Simulation summary

| formula | system | functional | remark | result |
|---|---|---|---|---|
| O-vacancy defect near the interface of an amorphous Al2O3 film on amorphous In3GaZn2O8 | 1.4 Å into the amorphous Al2O3 from interface 2, at a site bonded to 3 Al | TASK | one site in one model; a nearby site is lower; a lower state of another sort isn't counted; includes a wider rearrangement of the stack; a lower structure may be missing; the same calculation in HSE06 missed its lab check | +2/0 CTL referenced to the VBM of amorphous In3GaZn2O8 2.01 eV |
| an In vacancy near the interface of amorphous HfO2 on amorphous In3GaZn2O8 | 3.2 Å into the amorphous In3GaZn2O8 from interface 1 | TASK | one site in one model; the glass itself may hold the carrier; the same calculation in HSE06 missed its lab check | -1/-3 CTL referenced to the VBM of amorphous In3GaZn2O8 0.69 eV |